Computed values

Crystal & Symmetry & Functional & Result \\
\hline
Ir$_{4}$Cr$_{3}$V & I4/mmm & r²SCAN & density of states at the Fermi level with spin-orbit coupling 0.80 per eV per atom; cohesive energy per atom with spin-orbit coupling (SOC) 5.41 eV per atom \\
Zn$_{3}$Sr$_{2}$ & Cmce & r²SCAN & nearest-neighbour Zn–Zn distance 2.67 Å; closest Sr–Zn contact distance 3.28 Å \\
C$_{24}$H$_{32}$N$_{6}$NiO$_{12}$ & P-1 & r2SCAN+rVV10 & closest H–O contact distance 1.02 Å; closest N–H contact distance 1.02 Å; closest H–C contact distance 1.08 Å; closest C–O contact distance 1.22 Å; closest N–C contact distance 1.33 Å; nearest-neighbour C–C distance 1.36 Å \\
Pu$_{2}$RbSbS$_{8}$ & Cm & r2SCAN+rVV10 & saturation magnetisation μ_0M_s 0.31 T \\
Rb2Os3TaO12 & R-3m & r²SCAN & m$_{e}$* (DOS) 12 m₀; effective conduction band density of states (300 K) 1.1e+21 per cm³; energy difference from the first conduction band to the next with the same spin 0.04 eV; effective mass (holes) 3.4 m₀; valence band DOS mass 7.0 m₀; effective density of states for holes at room temperature 4.7e+20 per cm³ \\
C$_{18}$H$_{26}$N$_{2}$O$_{20}$Yb$_{2}$ & P-1 & r2SCAN+rVV10 & B/G 2.13; v$_{l}$ 3.48 km/s; shear wave velocity 1.87 km/s; mean sound speed 2.09 km/s; Θ$_{D}$ 292 K; theoretical minimum κ$_{L}$ 0.89 W/(m K) \\
CaSiB$_{2}$O$_{6}$ & R-3 & r²SCAN & average electron effective mass 2.20 m₀ \\
C$_{18}$H$_{28}$FeN$_{14}$O$_{2}$Se$_{2}$ & P-1 & r2SCAN+rVV10 & stiffness coefficient c$_{45}$ 4.5 GPa; stiffness coefficient c$_{46}$ 0.8 GPa; stiffness coefficient c$_{56}$ -3.2 GPa \\
Ru$_{3}$VNb$_{2}$ & Pmma & r²SCAN & plasma frequency 4.19 eV; v$_{F}$,rms 3.86 ×10⁵ m/s; product of resistivity and mean free path 11.4 ×10⁻¹⁶ Ω m²; lowest Drude plasma frequency 2.04 eV; largest intraband plasma frequency 4.97 eV; ρ × λ (best axis) 8.16 ×10⁻¹⁶ Ω m² \\
WLuO$_{4}$ & I4$_{1}$/a & r2SCAN+U & n(O 2p) per atom summed over filled states 4.9; VBM-referenced center of mass of the occupied O 2p partial DOS -5.09 eV \\
KAg2NpBr8 & P-1 & r2SCAN+rVV10 & m$_{e}$* at 3° from b 0.23 m₀; conduction-band effective mass at 6° from [111] 9.2 m₀ \\
CuSrKI$_{4}$ & P2$_{1}$/m & r2SCAN+rVV10 & ΔE$_{hull}$ 28 meV/atom; E$_{coh}$ 3.18 eV per atom; theoretical density 4.48 g cm⁻³; formation energy per atom including spin-orbit coupling -1.336 eV per atom \\
RhMoV & P4/nmm & r²SCAN & closest V–Rh contact distance 2.49 Å; nearest-neighbour Mo–Mo distance 2.65 Å \\
ZnAgRh$_{2}$Ba$_{4}$ & P-6m2 & r2SCAN+rVV10 & electronic DOS at the Fermi energy 0.69 per eV per atom \\
La4IrSi3 & Pmm2 & r²SCAN & stiffness coefficient c$_{44}$ 32.7 GPa; stiffness coefficient c$_{55}$ 17.0 GPa; stiffness coefficient c$_{66}$ 43.4 GPa \\
W$_{2}$Ag$_{3}$Na$_{3}$O$_{6}$F$_{6}$ & R-3 & r²SCAN & stiffness coefficient c$_{15}$ 4.9 GPa \\